According to optPBE-vdW, Ti3Se4Te2 (P3m1) (on the lattice of Hf3Se4Te2) (remark: doubtful: the average over energy may be far from the value at the Fermi level itself, and can even change the other way) has a mean density of states in a window of roughly ±0.2 eV centred on EF of 0.460 states/eV per atom.
According to DFT (r2SCAN), Sc2Zn (Cmcm) (remark: without LO-TO splitting) has a maximum zone-center phonon frequency (no LO-TO splitting) of 270 cm⁻¹.
At the hybrid DFT (HSE06) level, Sn2Si3C3 (Pm) (+1% biaxial strain in the (100) plane) shows a cell volume per atom of 15.2 Å³ per atom.
According to DFT (r2SCAN), Sr5Mg (R32) has a unit-cell edge length a of 7.142 Å, a unit-cell edge length c of 20.31 Å, a ρ of 2.568 g cm⁻³ and a nearest-neighbor distance averaged over all atoms of 4.082 Å.
At the mBEEF level, HfCdO3 (Cmcm, #63) shows a heat of formation of -2.66 eV atom⁻¹.
According to r2SCAN+D3(BJ), Y2CaO4 (Cmcm, #63) has a cell volume per atom of 13.9 Å³ per atom.
At the DFT-PBEsol level, FrK3Cl4 (Cmmm) shows an εs of 6.5.
At the r2SCAN+D4 level, K2Cs2H3Br (Pmmm, #47) shows a heat of formation of -0.68 eV atom⁻¹.
At the DFT (r2SCAN) level, Rh2Ir (Immm) shows a ρ of 15.82 g cm⁻³, a nearest-neighbor distance averaged over all atoms of 2.680 Å, a unit-cell edge length a of 2.700 Å, a b lattice parameter of 3.824 Å, a unit-cell edge length c of 8.091 Å and a mean Ir-site bond distance (CN = 12) of 2.698 Å.
According to DFT-PBEsol, Ga3Co2Mn (P4/mmm, #123) (-3.6% biaxial strain in the (110) plane, other dimensions held) has a mean density of states in a window of roughly ±0.2 eV centred on EF of 0.427 states/eV per atom, a spin polarization near the Fermi level of -5.72 %, a maximum local spin moment of 2.088 μ_B, a strain energy Es of 43.47 meV atom⁻¹ and a half-trace of the in-plane stress tensor (compression negative) of -18.01 GPa.
At the DFT-PBEsol level, Sr2HfZrP4 (P2/m) shows an elastic Debye temperature θD of 369.3 K.
At the PET-MAD-S 1.6 (machine-learned potential) level, Al3SrSi (I4mm, #107) shows a second-order elastic constant C44 of 41.51 GPa, a Poisson's ratio (Voigt–Reuss–Hill average) of 0.287, a longitudinal acoustic velocity (polycrystalline average) of 5.767 km s⁻¹, a polycrystalline shear wave velocity of 3.154 km s⁻¹ and an elastic Debye temperature θD of 379.7 K.
At the PET-OMAD-S (machine-learned potential) level, AlWO4 (Cmmm, #65) (+2% biaxial strain in the (001) plane, other dimensions held) shows a strain energy Es of 13.72 meV atom⁻¹ and a half-trace of the in-plane stress tensor (compression negative) of 10.44 GPa.
According to DFT-PBEsol, AlGa4TlP6 (P3m1, #156) has an elastic Debye temperature θD of 377.2 K.
According to r2SCAN+SOC, Zn4LaSi3 (P4/mmm, #123) has a mean density of states in a window of roughly ±0.2 eV centred on EF of 0.201 states/eV per atom.
According to hybrid DFT (HSE06), Pt3Pd (I4/mmm) (remark: without LO-TO splitting) has a maximum zone-center phonon frequency (no LO-TO splitting) of 206 cm⁻¹.
At the DFT-PBEsol level, AlInAsSb (P3m1, #156) shows a heat of formation of -0.17 eV atom⁻¹.
According to DFT (r2SCAN), Cu2SrSiS4 (I-42m, #121) (+3.6% biaxial strain in the (001) plane) has an εs of 11.3.
At the DFT (r2SCAN) level, GaO (Immm, #71) (+1.5% biaxial strain in the (001) plane) shows a strain energy Es of 4.926 meV atom⁻¹ and a half-trace of the in-plane stress tensor (compression negative) of 3.858 GPa.
At the hybrid DFT (HSE06) level, YLaCd4 (F-43m, #216) (on the lattice of Mg4LaY) shows a computed band-gap energy of 0.00 eV.
At the hybrid DFT (HSE06) level, GaAuZr (F-43m, #216) shows a computed band-gap energy of 0.92 eV.
At the r2SCAN+SOC level, TaNb2W2Ru (Cmmm) shows a mean density of states in a window of roughly ±0.2 eV centred on EF of 0.777 states/eV per atom.
According to PET-OMat-S (machine-learned potential), HfBaAs2 (P63/mmc, #194) has a cell volume per atom of 26.8 Å³ per atom.
According to DFT (r2SCAN), Sr2CoIrIn4 (Amm2) has a heat of formation of -0.33 eV atom⁻¹.
According to TASK, PbCaSe2 (P4/mmm, #123) (on the lattice of SrPbSe2) has a computed band-gap energy of 1.82 eV.
At the DFT-PBEsol level, B19 PtV (+4.5% uniaxial strain along [001], other dimensions held) shows a computed band-gap energy of 0.00 eV.
According to hybrid DFT (HSE06), Al3NiCoRu (P4mm, #99) (+2% biaxial strain in the (110) plane) (remark: without LO-TO splitting) has a maximum zone-center phonon frequency (no LO-TO splitting) of 391 cm⁻¹.
According to PET-OMat-S (machine-learned potential), Zr3Pt2NiGa3 (P-62m) (remark: without LO-TO splitting) has a maximum zone-center phonon frequency (no LO-TO splitting) of 231 cm⁻¹.
According to DFT-PBEsol, CuAu6 (P4/mmm, #123) has a heat of formation of 0.07 eV atom⁻¹.
According to hybrid DFT (HSE06), Mo2VHf2 (R-3m, #166) (+1.2% uniaxial strain along [11-20]) has a computed band-gap energy of 0.00 eV.
According to hybrid DFT (HSE06), Li4SO3H4 (Pm, #6) has a ρ of 1.613 g cm⁻³, a nearest-neighbor distance averaged over all atoms of 1.375 Å, a unit-cell edge length a of 4.681 Å, a b lattice parameter of 5.261 Å, a unit-cell edge length c of 4.708 Å and an interaxial angle β in the conventional cell of 96.60 degrees.
At the HISS level, InGa3Sb2As2 (Amm2) (remark: without LO-TO splitting) shows a maximum zone-center phonon frequency (no LO-TO splitting) of 246 cm⁻¹.